Calculated properties

When BiCoLi2O4 [Cm] is calculated with PBE+U, the largest spin moment on one atom is 2.760 μB.
We ran PET-OMat-S (machine-learned potential) on CaZnSn2 [P4/mmm] and found that its volume is 24.7 Å³/atom.
We ran GGA-PBE on ordered Ga0.5Al0.5P [R3m] and found that its hole mass (harmonic mean over directions) is 0.259 m_e.
When wurtzite gallium phosphide is calculated with r2SCAN meta-GGA (remark: doubtful: it includes the strain energy of another functional's geometry), the energy relative to the zinc blende structure is 9.43 meV/atom.
We ran GGA-PBEsol on Cl6Li3W [Fm-3m] and found that its formation energy is -1.06 eV/atom.
When Hg2IP [R3m] (+2.4% uniaxial strain parallel to [11-20]) is calculated with PBE+D3(BJ), the energy relative to the unstrained cell is 1.761 meV/atom and the uniaxial stress, positive in tension is 0.870 GPa.
When ZrTiN2 [R-3m] (+0.8% biaxial strain in the (0001) plane) is calculated with GGA-PBE, the volume is 11.0 Å³/atom.
We ran DFT-LDA on Ir3Ru7 [P-6m2] and found that its density of states within about 0.2 eV of the Fermi level is 0.820 states/eV per atom.